Simulation summary

We ran r2SCAN on Ti2WAl2 (C2/m) ((001) plane strained biaxially by +1.2%) and found that its lattice parameter along the a axis is 13.06 angstrom, its lattice parameter b is 4.528 angstrom, its length of lattice vector c is 2.798 angstrom, its volumetric mass density is 6.839 g/cm³, its mean NN distance is 2.664 angstrom and its minimum distance from Ti to its nearest neighbors is 2.713 angstrom.

We ran WC on anhydrous copper nitroprusside (FeCuC5N6O) ((110) plane strained biaxially by -0.8%) and found that its highest spin magnetic moment among all atomic sites is 0.618 μ_B.